First-principles data

DFT-PBE predicts that CoAuGe2 (Pmn21) has a density of states within about 0.2 eV of the Fermi level of 0.429 states/eV per atom.